First-principles data

## glassy SiO<sub>2</sub>, one NH3 molecule, single-cell bottleneck in a ring containing 12 silicon and 12 oxygen atoms, center-to-nearest-atom distance 2.2 Å in the pristine glass, closest approach 2.10 Å between H and O
r2SCAN on r2SCAN+rVV10 geometries results
remark: not checked against measurements; a learned potential made the glass; a lower path may be missing
permeation barrier (highest point on the lowest-barrier path through the glass, relative to the free gas): 0.69 eV
migration energy E<sub>m</sub> (deepest site to the peak of the lowest-barrier path across the glass): 1.21 eV